Formula; Space group; Case; Theory; Remark; Result
(110)-oriented MoSi2-type HfPd2 surface; -; d_slab = 4.8 Å; DFT-PBE; -; "mean nearest-neighbour distance 2.659 angstrom; geometric slab thickness excluding atomic radii 2.304 angstrom; shortest interatomic distance 2.659 angstrom"
(110)-oriented cubic InN surface; -; d_slab = 5.3 Å; DFT-PBEsol; -; "mean nearest-neighbour distance 2.085 angstrom; geometric slab thickness excluding atomic radii 3.640 angstrom; shortest interatomic distance 2.057 angstrom"
(100)-oriented ordered W0.5Mo0.5Si2 surface; Cmmm, #65; d_slab = 6.7 Å; DFT (LDA); -; "mean nearest-neighbour distance 2.530 angstrom; geometric slab thickness excluding atomic radii 4.527 angstrom; shortest interatomic distance 2.491 angstrom"
(10-10)-oriented w-BN surface; -; d_slab = 6.6 Å; DFT-r2SCAN; -; "mean nearest-neighbour distance 1.417 angstrom; geometric slab thickness excluding atomic radii 6.879 angstrom; shortest interatomic distance 1.417 angstrom"
(11-20)-oriented BaZrPI surface; R3m, #160; d_slab = 6.1 Å; DFT-PBEsol; -; "mean nearest-neighbour distance 2.773 angstrom; geometric slab thickness excluding atomic radii 4.751 angstrom; shortest interatomic distance 2.496 angstrom"
Bi3SbSe2Te4; Cm, #8; 2D form, layer number N = 1; PBE+D3(BJ); -; "mean nearest-neighbour distance 2.975 angstrom; vertical height h between the lowest and highest atoms 7.420 angstrom; lattice constant a 4.240 angstrom; b 7.355 angstrom"
(110)-oriented B1 LiCl surface; -; d_slab = 9.0 Å; DFT-r2SCAN; -; "mean nearest-neighbour distance 2.459 angstrom; geometric slab thickness excluding atomic radii 7.316 angstrom; shortest interatomic distance 2.389 angstrom"
(10-10)-oriented hexagonal LiI surface; -; d_slab = 15.8 Å; DFT-PBE; -; "mean nearest-neighbour distance 2.738 angstrom; geometric slab thickness excluding atomic radii 13.45 angstrom; shortest interatomic distance 2.642 angstrom"
(100)-oriented WOS surface; Cmmm, #65; d_slab = 10.4 Å; DFT-PBEsol; -; "mean nearest-neighbour distance 2.076 angstrom; geometric slab thickness excluding atomic radii 9.550 angstrom; shortest interatomic distance 1.857 angstrom"
(110)-oriented NbBi surface; I41md, #109; d_slab = 8.2 Å; DFT-PBE; -; "mean nearest-neighbour distance 2.691 angstrom; geometric slab thickness excluding atomic radii 6.978 angstrom; shortest interatomic distance 2.510 angstrom"
(010)-oriented Fe3Co surface; Cmmm, #65; d_slab = 4.0 Å; DFT-PBEsol; -; "mean nearest-neighbour distance 2.356 angstrom; geometric slab thickness excluding atomic radii 1.942 angstrom; shortest interatomic distance 2.291 angstrom"
zinc-blende CdSe; F-43m; (110) surface, 11.0 Å film; DFT-PBE; -; "mean nearest-neighbour distance 2.644 angstrom; geometric slab thickness excluding atomic radii 9.137 angstrom; shortest interatomic distance 2.615 angstrom"
(110)-oriented TaW2Mo2 surface; I4/mmm, #139; d_slab = 4.5 Å; DFT-PBE; -; "mean nearest-neighbour distance 2.578 angstrom; geometric slab thickness excluding atomic radii 2.230 angstrom; shortest interatomic distance 2.545 angstrom"
Rh3Te4; C2/m; (001) surface, 5.9 Å film; DFT-PBEsol; -; "mean nearest-neighbour distance 2.596 angstrom; geometric slab thickness excluding atomic radii 5.225 angstrom; shortest interatomic distance 2.586 angstrom"
scacchite (MnCl2); R-3m, #166; 2D form, 2-layer slab; rev-vdW-DF2; not the ground state; "mean nearest-neighbour distance 2.530 angstrom; vertical height h between the lowest and highest atoms 8.643 angstrom; mean interlayer spacing ⟨d⟩ 5.849 angstrom"
(100)-oriented WGeSi surface; I4mm, #107; d_slab = 4.9 Å; DFT-PBE; -; "mean nearest-neighbour distance 2.529 angstrom; geometric slab thickness excluding atomic radii 3.620 angstrom; shortest interatomic distance 2.423 angstrom"